[DFT-PBEsol] Ga2PAs in R3m, S substituting for As (site 2 of 2), 1 in 8: substitution energy E_sub = 0.20 eV
[PET-MAD-S 1.6 (machine-learned potential)] AlN₆Sc₅ in C2/m, Ti at the Sc position (site 1 of 3), 1 in 10: substitution energy E_sub = 0.34 eV
[DFT-PBE] CdHg₅S₅Se in P3m1, Br at the S position (site 3 of 5), 1 in 15 (remark: doubtful: it includes the strain energy of another functional's geometry): substitution energy E_sub = -0.14 eV
[DFT-r2SCAN] MoO₈V₂, Ti at the vanadium position (site 2 of 2) in a sheet, 1 in 6 (remark: doubtful: it includes the strain energy of another functional's geometry): substitution energy E_sub = 0.76 eV
[r²SCAN+rVV10] NbMoSSe3 in P3m1, In substituting for Mo (next to 6 Se), 1 in 6: substitution energy E_sub = 3.68 eV
[AM05] AgGa₂LiTe₄ in I4̄, K at the Ag position, 1 in 4 (remark: doubtful: it includes the strain energy of another functional's geometry): substitution energy E_sub = -0.87 eV
[revPBE] cesium cadmium fluoride (CsCdF₃) in R3̄m, Ca at the Cs position, under +3% of biaxial strain in the (111) plane (on the ordered crystal's own axes), 1 in 8 (remark: doubtful: it includes the strain energy of another functional's geometry): substitution energy E_sub = -0.18 eV
[DFT-r2SCAN] scandium aluminate (ScAlO₃) in R32, P at the O position (next to 2 Al and 2 Sc), 1 in 24 (remark: doubtful: it includes the strain energy of another functional's geometry): substitution energy E_sub = 9.87 eV